Compound, System, Method, Remark, Result
HCHO adsorbed on bare Ir(111), "coverage 0.98 per nm², intact", rev-vdW-DF2, "at best metastable, as a reacted form is lower in r2SCAN+rVV10", shortest bond length between an C atom of the adsorbate and an Ir atom of the surface 2.10 Å
CH3CCHCCH3 on the Al/Ir-terminated (110) surface of IrAl, -, rev-vdW-DF2, -, closest C(ads)–Ir(surf) contact 2.02 Å; maximum C–C bond distance in the adsorbate 1.51 Å